An O atom (bonded to C and Al, and to Ge of the surface) of intact adsorbed AlMe2(OiPr) on unpassivated germanium (100) in the p(2×2) tilted-dimer structure (coverage 0.78 × 10¹⁴ cm⁻²) was studied in r2SCAN ΔSCF on r2SCAN+rVV10 geometries (remark: not checked against measurements), where its core-level O 1s binding-energy shift (relative to O bonded to C and Al in gaseous AlMe2(OiPr)) equals -0.10 eV, its initial-state part of the O 1s shift (relative to O bonded to C and Al in gaseous AlMe2(OiPr)) equals 2.15 eV and its final-state (screening) part of the O 1s shift (relative to O bonded to C and Al in gaseous AlMe2(OiPr)) equals -2.25 eV.

Within HSE06 ΔSCF, an O atom (bonded to 1 C at 1.43 Å and 1 Si at 1.62 Å with an angle of 135°; 2.6 Å from the defect's centre; 0.6 Å into the amorphous SiO2 from the interface at the C face (000-1) of 4H-SiC) at interstitial H (charge +1; at the interface at the C face (000-1) of 4H-SiC) in a stack of 4H-SiC substrate with its polar faces covered by nitrided SiO₂ (remark: atoms' shifts narrowly missed their lab check; one small model of the interface) is found to have a core-level O 1s binding-energy shift (relative to the mean line inside the amorphous SiO2 without the defect) of 0.25 eV.

An O atom (in C4H11O2Si; bonded to C and Si) of the adsorbed product of the step O-Si(nPr)(OMe)2* + H2O → O-Si(nPr)(OH)(OMe)* + MeOH (earlier: Si(nPr)(OMe)3 binds at O-H and loses OMe as MeOH) on amorphous SiO₂ with 4.1 OH groups/nm² (coverage 0.69 × 10¹⁴ cm⁻²) was studied in HSE06 ΔSCF on r2SCAN+rVV10 geometries (remark: not checked against measurements; one small patch, and a learned potential made the glass; the surface is metastable, as it has a lower form; the product may have lower forms), where its core-level O 1s binding-energy shift (relative to O bonded to C and Si in gaseous Si(nPr)(OMe)3) equals 0.04 eV.

An O atom (bonded to 2 Si at 1.62 to 1.63 Å with an angle of 151°; 2.3 Å from the defect's centre; 0.3 Å into the amorphous Si4O5N2 from the interface) at interstitial H (charge +1; 1.3 Å into the Si from the interface) in a stack of Si4O5N2 on Si(001) was studied in PBEsol ΔSCF on HSE06 geometries (remark: atoms' shifts narrowly missed their lab check; one small model of the interface), where its core-level O 1s binding-energy shift (relative to the same atom without the defect) equals 0.61 eV, its initial-state part of the O 1s shift (relative to the same atom without the defect) equals 0.69 eV and its final-state (screening) part of the O 1s shift (relative to the same atom without the defect) equals -0.08 eV.